Crystal	Space group	Case	Method	Remark	Activation energy for migration in all three dimensions [eV]
Cd₂OS	I-42d, No. 122	interstitial oxygen (Oᵢ) diffusion, path: the easiest that leads in all three directions	r2SCAN on a learned potential's paths	-	1.79
lanthanum tritelluride	Cmcm, No. 63	lanthanum vacancy diffusion, path: the easiest that leads in all three directions	r2SCAN+rVV10 on a learned potential's paths	-	5.13
antiperovskite Ca3BiN	Pm-3m	Ca migration by the interstitial mechanism, charge: 2, path: the easiest that leads in all three directions	r2SCAN on a learned potential's paths	-	0.75
DyMoO₄Cl	C2/m, No. 12	chlorine vacancy diffusion, ion charge: -1, path: the easiest that leads in all three directions	r2SCAN on a learned potential's paths	-	1.93
KUO₂(NO₃)₃	C2/c, No. 15	potassium vacancy diffusion, ion charge: 1, path: the easiest that leads in all three directions	r2SCAN on a learned potential's paths	-	1.54
Sr₃In₂Bi₄	C2/c, No. 15	strontium vacancy diffusion, path: the easiest that leads in all three directions	r2SCAN+rVV10 on a learned potential's paths	-	1.33
hexagonal tantalum heminitride	P-31m, No. 162	nitrogen vacancy diffusion, path: the easiest that leads in all three directions	r2SCAN on a learned potential's paths	-	3.64
Mg2CdTeSe2	Cmc21	Mg migration by the vacancy mechanism, charge: 2, path: the easiest that leads in all three directions	r2SCAN+rVV10 on a learned potential's paths	-	1.14
Sc6WO12	R-3	Sc migration by the vacancy mechanism, charge: 3, path: the easiest that leads in all three directions	r2SCAN on a learned potential's paths	-	2.28
α-ZrPt	-	platinum vacancy diffusion, path: the easiest that leads in all three directions	r2SCAN on a learned potential's paths	-	3.39
Rh₅Ge₇	I4mm, No. 107	interstitial germanium (Geᵢ) diffusion, path: the easiest that leads in all three directions	r2SCAN on a learned potential's paths	-	0.33
Ba₂Zn₃	Immm, No. 71	zinc vacancy diffusion, path: the easiest that leads in all three directions	r2SCAN on a learned potential's paths	-	1.58
SrAu₃Ge	P4/nmm, No. 129	strontium vacancy diffusion, path: the easiest that leads in all three directions	r2SCAN on a learned potential's paths	-	1.94
A15 Mo3Al	Pm-3n	Mo migration by the vacancy mechanism, path: the easiest that leads in all three directions	r2SCAN on a learned potential's paths	-	3.44
cubic barium zirconium oxide	-	interstitial barium (Baᵢ) diffusion, ion charge: 2, path: the easiest that leads in all three directions	r2SCAN on a learned potential's paths	-	1.41
Ba₂HfO₄	Pbam, No. 55	barium vacancy diffusion, ion charge: 2, path: the easiest that leads in all three directions	r2SCAN on a learned potential's paths	-	1.46
hexagonal close-packed elemental ruthenium	-	ruthenium vacancy diffusion, path: the easiest that leads in all three directions	r2SCAN on a learned potential's paths	-	2.40
Y₂Mo₄O₁₅	P2₁/c, No. 14	yttrium vacancy diffusion, ion charge: 3, path: the easiest that leads in all three directions	r2SCAN on a learned potential's paths	The barrier in all three directions came out 0.31 eV below that of the easiest path, which can't be so. The two calculations each had a search of their own, and differ in their size corrections or in the hops that they took to DFT, so both are that unsure	2.45
Sr₂Nb₅O₉	P4/mmm, No. 123	interstitial oxygen (Oᵢ) diffusion, path: the easiest that leads in all three directions	r2SCAN on a learned potential's paths	-	2.33
La₅CuBi₃	P6₃/mcm, No. 193	lanthanum vacancy diffusion, path: the easiest that leads in all three directions	r2SCAN+rVV10 on a learned potential's paths	-	1.64
rutile tantalum(IV) oxide	P4₂/mnm, No. 136	oxygen vacancy diffusion, path: the easiest that leads in all three directions	r2SCAN on a learned potential's paths	-	1.36
CdGa₂SnAs₄	I-42m, No. 121	interstitial arsenic (Asᵢ) diffusion, path: the easiest that leads in all three directions	r2SCAN+rVV10 on a learned potential's paths	-	0.83
zinc blende cadmium(II) selenide	F-43m, No. 216	interstitial selenium (Seᵢ) diffusion, path: the easiest that leads in all three directions	r2SCAN+rVV10 on a learned potential's paths	-	0.23
LaMg₂Ni₉	R-3m, No. 166	nickel vacancy diffusion, path: the easiest that leads in all three directions	r2SCAN on a learned potential's paths	-	1.95
AISe	R-3m, No. 166	interstitial silver (Agᵢ) diffusion, path: the easiest that leads in all three directions	r2SCAN on a learned potential's paths	-	1.38
Sr₃IrO₆	R-3, No. 148	oxygen vacancy diffusion, ion charge: -2, path: the easiest that leads in all three directions	r2SCAN on a learned potential's paths	-	1.97
WC-type ruthenium monoboride	-	boron vacancy diffusion, path: the easiest that leads in all three directions	r2SCAN on a learned potential's paths	-	3.82
SrRhZn₃	P4/nmm, No. 129	interstitial zinc (Znᵢ) diffusion, path: the easiest that leads in all three directions	r2SCAN on a learned potential's paths	-	1.08
orthorhombic indium orthovanadate	-	indium vacancy diffusion, ion charge: 3, path: the easiest that leads in all three directions	r2SCAN on a learned potential's paths	-	3.40
Nb₂Ru₅GaB₂	P4/mbm, No. 127	boron vacancy diffusion, path: the easiest that leads in all three directions	r2SCAN on a learned potential's paths	-	4.28
titanium	P6/mmm, No. 191	titanium vacancy diffusion, path: the easiest that leads in all three directions	r2SCAN on a learned potential's paths	-	0.57
CaPtSi₃	I4mm, No. 107	interstitial silicon (Siᵢ) diffusion, path: the easiest that leads in all three directions	r2SCAN on a learned potential's paths	-	1.35